Calculated properties

With hybrid DFT (HSE06), we obtain for CoNiHf3Si4 (space group Cm) an atomic volume of 14.9 Å3/atom. With r2SCAN0, we obtain for CsO$_2$Cl (space group Cmcm, No. 63) ((100) biaxial strain, ε = +3%) a calculated energy gap of 5.34 eV. With DFT (r2SCAN), we obtain for NbCo$_2$Fe (space group P4/mmm, No. 123) (remark: not the ground state; doubtful: it relaxed to a cell whose proportions differ from the given one's by over 8%) a C$_{12}$ of 117.1 GPa, a C$_{13}$ of 166.9 GPa, a C$_{33}$ of 290.5 GPa, a C$_{44}$ of 120.7 GPa, a maximum site-projected spin moment of 3.114 μB and a m$_L$ (most magnetic element) of 0.052 μB. Calculations on RbKNaP (space group P6$_3$mc, No. 186) with DFT (LDA) yield a Debye temperature Θ$_D$ from the average sound velocity of 231.0 K. Calculations on TiAg$_2$Al (space group P4/mmm, No. 123) (in the unit cell of TiCu$_2$Al) with DFT (r2SCAN) (remark: without LO-TO splitting) yield an ω$_{max}$(Γ) of 360 cm⁻¹. Calculations on CaCoNiGe$_2$ (space group I$\bar{4}$m2, No. 119) (-3% biaxial strain parallel to (001), zero out-of-plane strain) with hybrid DFT (HSE06) yield a DOS near E$_F$ (about ±0.2 eV) of 0.347 states/eV per atom, a degree of spin polarisation around E$_F$ of 15.94 % and a maximum site-projected spin moment of 1.463 μB. Calculations on TiWAl$_{10}$ (space group P312, No. 149) ((0001) biaxial strain, ε = +1.5%) with SCAN+rVV10 (remark: doubtful) yield a maximum site-projected spin moment of 0.727 μB. Calculations on ordered In$_{0.375}$Al$_{0.625}$As$_{0.375}$Sb$_{0.625}$ (space group R3m, No. 160) with DFT (LDA) yield a calculated energy gap of 0.00 eV. With GFN1-xTB (tight binding), we obtain for HfSi$_3$C$_4$ (space group Amm2, No. 38) a Debye temperature Θ$_D$ from the average sound velocity of 547.8 K. With DFT (LDA), we obtain for Sr$_2$Au$_2$CoO$_2$Se$_2$ (space group I4/mmm, No. 139) a DOS near E$_F$ (about ±0.2 eV) of 0.472 states/eV per atom, a degree of spin polarisation around E$_F$ of -82.36 % and a maximum site-projected spin moment of 1.969 μB. Calculations on AuSbO2 (space group R-3m) (-2% biaxial strain in the (0001) plane) with AM05 yield an energy difference ΔE with respect to the unstrained lattice of 3.840 meV atom⁻¹ and a mean in-plane stress (negative in compression) of -1.724 GPa. With DFT-PBEsol, we obtain for NaSnCl$_3$ (space group Cm, No. 8) a mass density of 2.843 g/cm³, a mean NN distance of 2.715 Å, an a of 13.23 Å, a b-axis lattice constant of 4.058 Å, a cell length c of 5.610 Å and an angle between the a and c axes of the conventional cell of 105.8 deg.